DFT results

When Si(CN2)2 (Pn-3m) is calculated with PBE, the formation energy per atom is -0.16 eV/atom. We ran PBE on KBF4 (I-42m) and found that its crystallographic density D_x is 2.10 g/cm3, its E_hull (compound itself excluded from the hull) is -240 meV per atom and its atomisation energy per atom is 4.98 eV/atom. Measurements on KBF4 (Pnma) find a density of 2.51 g/cm³. We ran r²SCAN on K2Ti2Bi2O (I4/mmm) and found that its crystallographic density D_x is 5.74 g/cm3, its E_hull (compound itself excluded from the hull) is 48 meV per atom, its atomisation energy per atom is 3.72 eV/atom and its DOS(E_F) is 0.29 per eV per atom. We ran HSE06 on SrAlTaO5 (Cmme) and found that its formation energy per atom is -3.02 eV/atom. We ran r²SCAN on CrFe2Ge2Sb (Amm2) and found that its volume per atom is 16.3 Å^3/atom. When FeRuP (Pnma) (no spin) is calculated with r²SCAN, the computed band gap is 0.00 eV. We ran G0W0 from r²SCAN, before the exciton on BPO4 (P2/c) and found that its computed G0W0 band gap without excitonic effects is 11.02 eV. When Li7Pd (Fm-3m) is calculated with r²SCAN, the volume per atom is 16.6 Å^3/atom. When BeP2O6 (C2/c) is calculated with r²SCAN, the optical dielectric constant calculated with r2SCAN is 2.02. When Ac2NiCrO6 (C2/m) (transition: Curie) is calculated with r²SCAN+U fit to orders, the mean-field Curie temperature from energy mapping is 193 K, the Weiss temperature θ from a fit to spin-configuration energies is 193 K, the magnon bandwidth W from a fit to the energies of magnetic configurations is 112 meV and the spin-wave stiffness D from energy mapping is 62 meV Å². When WB6 (C222_1) is calculated with PBE, the computed band gap is 0.00 eV. When monoclinic Ga2Se3 is calculated with r²SCAN, the optical dielectric constant calculated with r2SCAN is 7.08. As measured, Ga2Se3 (phase not stated) has an electronic permittivity of 8.9.